MnRh2Se4 [Cm] / r²SCAN+rVV10 / maximum local magnetic moment: 3.91 μB / magnetic polarization J: 0.00 T / FM stabilisation energy against the most favourable competing order: -89 meV per magnetic atom
Gd4BiO4Br [Cmmm] / r²SCAN+rVV10 / maximum local magnetic moment: 6.85 μB / magnetic polarization J: 0.00 T / FM stabilisation energy against the most favourable competing order: -7 meV per magnetic atom
CsMn2V2O7Cl [Pma2] / r²SCAN+U / maximum local magnetic moment: 4.14 μB / magnetic polarization J: 0.00 T / FM stabilisation energy against the most favourable competing order: -15 meV per magnetic atom
TaFeCoAl [F-43m] / DFT-r2SCAN / maximum local magnetic moment: 1.37 μB / magnetic polarization J: 0.00 T / Fermi-level spin polarization magnitude: 0.0 % / FM stabilisation energy against the most favourable competing order: -72 meV per magnetic atom